First-principles data

formula & space group & system & functional & remark & result \\
\hline
hafnium monosilicide & Pnma, no. 62 & 0.2 at.% Hf-rich & RPBE + dilute-defect thermodynamics & the same calculation in r2SCAN missed its lab check on diffusion in compounds & effective diffusion activation energy along [100] at 300 °C, Si vacancy mechanism, sum of formation and migration energies 3.30 eV; total effective activation energy Qa for diffusion parallel to the a axis by the Hf antisite/vacancy defect pair at 300 °C, sum of formation and migration terms 2.99 eV; effective activation energy for Si interstitial-mediated diffusion along the a axis at 300 °C (formation + migration) 7.35 eV \\
polar tetragonal (P4mm) BaTiO3(001) slab between the (001) faces of two short-circuited platinum electrodes & - & 25 cation planes thick, ending in TiO2, fcc Pt strained to fit the film, abrupt single-domain model & PBEsol on r2SCAN+rVV10 geometries & the same calculation in HSE06 missed its lab check; carriers spilled into the film in r2SCAN+rVV10, so barriers and fields reflect a pinned band edge, not the interface & conduction-band offset from the electrode Fermi level (P away from the interface) 0.26 eV; electron barrier height for polarization directed toward the interface -0.24 eV; p-type Schottky barrier with polarisation pointing away from the interface 1.56 eV; depth of the valence-band maximum below the electrode Fermi level (P toward the interface) 2.06 eV \\
decomposition of surface-bound Al(CH3O)Cl2 to surface-bound AlCl2 and CH3O on aluminum-terminated Al3Ta(110) & - & - & rev-vdW-DF2 & this method missed its lab check & Ea from the adsorbed reactant 0.92 eV; apparent activation energy relative to the gas-phase reactant -1.91 eV \\
Cp adsorbed on Ni(111) & - & - & rev-vdW-DF2 & this method missed its lab check & formation energy relative to CH4(g) and H2(g) 4.16 eV \\
gallium nitride & - & P atom occupying a N lattice site, charge +1, spin 1/2, about C1 symmetry, nucleus: P with 4 Ga at 2.23 to 2.29 Å, part of the defect and with the most spin & r2SCAN on HSE06 geometries & the isotropic part lacks core polarization & isotropic ³¹P hyperfine coupling constant 68.3 MHz; b(³¹P) (A∥ = a + 2b) 99.5 MHz \\
(331) twin in C54-type TiSi2 & - & cell axes named in order of increasing length, a, b, c & DFT-r2SCAN & not checked against measurements & grain boundary formation energy 0.984 J/m2; excess volume divided by interface area, δV 0.01 Å \\
Al2O3 glass & - & reaction Al-O + NH3 → Al-NH2 + H-O of one molecule with one Al-O bond, at the product geometry, for one 1.82 Å bond chosen as representative, which had 5 O around the attacked Al and 3 Al around the leaving O, at 118° and 132° to the bond & r2SCAN+rVV10 & a learned potential made the glass; other bonds change too; the attacked bond doesn't fully break & net atomic charge on the attacked Al (Bader) 2.50 e; partial charge (Bader) on the leaving O -1.52 e; Bader charge q of the N from the incoming molecule -1.61 e; Bader charge on the transferred H atom 0.64 e \\
one Mg atom on a free-standing h-BN sheet, one layer thick, with a 21.8° grain boundary built from 5-7 dislocation cores with B-B bonds & - & - & RPBE on r2SCAN+rVV10 geometries & the same calculation in r2SCAN+rVV10 missed its lab check & binding strength at the deepest site, measured from the isolated atom (positive if bound) 0.01 eV; saddle-point energy for permeation relative to the free atom 4.73 eV; energy at the global minimum site vs. adatom on the pristine sheet -0.07 eV; ETS for penetration vs. adatom on the pristine sheet 4.67 eV \\
amorphous multicomponent oxide with In, Ga and Zn cations in a mole ratio of 1:3:2 & - & O atom (bonded to 1 In, 2 Ga and 1 Zn; 3.54 Å from the defect) at an O vacancy (charge 0; the missing O was bonded to 2 In, 1 Ga and 1 Zn; nearest metals In at 1.8 Å, In at 1.9 Å, Ga at 2.2 Å, Zn at 2.5 Å and Ga at 3.6 Å) & DFT-r2SCAN & such values missed their lab check; a learned potential made the glass & C_Q(¹⁷O) 2.22 MHz; asymmetry parameter of the nuclear quadrupole interaction 0.80 \\
beryllium–lutetium neutral-atom pair in isolation & - & pair energy minus the sum of the isolated-atom energies, lowest state found & scalar-relativistic r2SCAN & not checked against measurements & interatomic potential at 1.6 Å 4.143 eV; interatomic potential at 1.8 Å 1.838 eV; interatomic potential at 2 Å 0.358 eV; interatomic potential at 2.2 Å -0.344 eV; interatomic potential at 2.4 Å -0.630 eV \\
gallium phosphide & - & H atom occupying a P lattice site, charge state +2, H relaxed off-center & DFT-r2SCAN & rough, as an atom is too loosely held to be harmonic & H–Ga stretching force constant for the nearest Ga among the neighbors of H and of its initial site 7.7 eV/Å²; stretching constant k(H–Ga) for the 2nd–4th nearest Ga among atoms neighboring H or its starting site -0.5 eV/Å² \\
gas-phase negative ion formation via e⁻ + ScOCl → ScCl + O⁻ & - & - & r2SCAN-D4//ωB97X-D3(BJ) & not checked against measurements; a ground state's spin is unsure & thermochemical threshold at 0 K 5.76 eV \\
dissociation of adsorbed Al(CH3)I2 into adsorbed Al(CH3)I and an adsorbed I atom on Al-terminated γ-TiAl(110) & - & - & harmonic transition-state theory on RPBE//rev-vdW-DF2 & - & log10 k_fwd (s⁻¹) at 200 °C 11.9; log10 k_fwd (s⁻¹) at 300 °C 12.0; log10 k_fwd (s⁻¹) at 400 °C 12.0; common logarithm of the rate constant of the back reaction in s⁻¹ per site, at 300 °C and unit coverages 11.2; log10 of the reaction probability per incident gas molecule at 300 °C 0.0 \\
gas-phase ion-pair process e⁻ + RhH(PF3) → RhH⁺ + PF3⁻ + e⁻ & - & - & r2SCAN-D4//ωB97X-D3(BJ) & not checked against measurements & thermochemical threshold at 0 K 11.12 eV \\
ZrF4 (β polymorph), (100) surface & - & ligand transfer F* + SiCl4 → Cl* + SiFCl3, which hands Cl to a top Zr atom (originally bonded to 6 F), A = 1.54 nm² per surface cell & transition-state theory on HSE06-D3(BJ)//r2SCAN+rVV10 & r2SCAN+rVV10 missed its lab check on barriers & log10(rate/s⁻¹) per free site, from the gas at 1 Torr and 150 °C -4.7; log10(rate/s⁻¹) per free site, from the gas at 1 Torr and 250 °C -3.8; log10(rate/s⁻¹) per free site, from the gas at 1 Torr and 350 °C -3.1; log10 k (k in s⁻¹) at 150 °C, starting from the adsorbed state 1.0; log10 k (k in s⁻¹) at 250 °C, starting from the adsorbed state 3.0; log10 k (k in s⁻¹) at 350 °C, starting from the adsorbed state 4.4 \\
gaseous GaMe2(SiMe3) & - & name: dimethyl(trimethylsilyl)gallium & ωB97X-D3(BJ) & - & zero-point vibrational energy 4.979 eV \\
ring-opening step cyclo[CH(O)CHCHCHCHCH]* -> CHCHCHCHCHCHO* on the Rh(111) surface & - & - & rev-vdW-DF2 & this method missed its lab check & Ea from the adsorbed reactant 0.89 eV \\
aqueous WO2(OH)-OWO2OH + H2PO4⁻ reaction (W–O cleavage, WO3 cluster model) & - & with 3 extra explicit water molecules and 1 M etchant, route where the new group first attaches to the metal & LC-ωPBE-D3(BJ)/SMD//B3LYP-D4 & this method missed its lab check; in ωB97M-V/SMD it lies below a neighboring minimum, so is no barrier from that side; includes the metal's uptake of water; the metal may hold too few waters; forms with a further bridge, which can be much lower, were left out & free energy of TS1 (W–O formation with H transfer) relative to the isolated reactants at 25 °C -33.4 kJ/mol \\
gas-phase reaction PdCp(allyl) + H2O → PdCp(OH) + propene & - & - & PBE0-D3(BJ) & not checked against measurements; the saddle lies below the separated products; the products need a change of spin; the barrier from the reactants' complex may be much higher & ΔH^‡ at 298 K for one step, referenced to isolated reactants 91.8 kJ/mol; entropy of the transition state relative to the separated reactants at 298 K and 1 bar, single step -149 J/(mol K) \\
dissociative (e,2e) ionization of gas-phase GeCl(OH) to OH⁺ and neutral GeCl & - & - & PBE0-D3(BJ)//ωB97X-D3(BJ) & not checked against measurements & thermochemical threshold at 0 K 17.29 eV \\
uncovered (0001) face of ruthenium & - & F atom (bonded to C) of intact adsorbed CF, adsorbate coverage of 0.99 per nm² & RPBE ΔSCF on r2SCAN+rVV10 geometries & its lab check passed, but had no case like this & EB(F 1s) (EF = 0, calibrated to one experimental line) 685.45 eV \\
InAs (F-43m) with Cd on 1.56% of the In sites (2.8×10²⁰ cm⁻³) & - & periodic array of neutral dopants, at the undoped r2SCAN+rVV10 lattice, no spin-orbit coupling & TASK on r2SCAN geometries & the same calculation in HSE06 missed its lab check & calculated change in the gap between the host-like VBM and CBM on doping -0.011 eV \\
H segregant at the Ta-terminated Rh(111)/WC-type TaN(0001) coincidence interface & - & site of lowest segregation energy, one solute atom per 1.00 nm², near-coincidence match of 16:13 surface cells, in-plane rotation 13.9°, misfit accommodated by straining TaN 1.5% and 1.5% & DFT-r2SCAN & an idealized interface, with no sites tried inside the TaN & shortest H–Ta interatomic distance involving the solute 1.89 Å; shortest H–Rh interatomic distance involving the solute 2.47 Å; shortest H–N interatomic distance involving the solute 2.60 Å; Q_Bader(H solute) -0.59 e; Voronoi volume of the H solute 9.8 Å^3 \\
chlorine-covered silicon (001)-2×1 surface with its in-plane lattice parameter changed by −3.0% & - & reaction H(g) + Cl* → HCl(g) (abstraction by a radical) at a surface Si atom, lateral cell area of 2.22 nm² & HSE06-D3(BJ)//r2SCAN+rVV10 with a CCSD(T) cluster correction & not checked against measurements & reactant adsorption energy (negative if bound) -0.02 eV; energy change on going from the separated reactants to the separated products -0.38 eV; energy of the adsorbed products relative to the separated reactants, before desorption -0.57 eV; energy cost of desorbing the gaseous product from the surface 0.19 eV \\